First-principles data

According to r²SCAN+rVV10 shifted to the HSE06 gap, (N2H6)(C2O2N8) (space group P-1) has a RI (long-wavelength limit) of 1.82, a high-frequency dielectric constant of 3.33, a n at 589 nm of 1.87, a Δn (long-wavelength limit) of 0.465, a 589 nm birefringence of 0.506 and an Abbe number (ν$_d$) of 24.